First-principles data

Task: estimate the rev-vdW-DF2 result for a neutral In_Zn center (site 2 of 2) in MgRh4Zn2In [No. 123] (cell size N_atoms = 32).
Answer: density of states within about 0.4 eV of the Fermi level 0.520 states/eV per atom

Task: estimate the HSE06 result for the (101) surface of Ru4RhAl5 [P4/m] (10.8 Å film) (remark: doubtful: it includes the strain energy of another functional's geometry).
Answer: surface energy 2.79 J/m2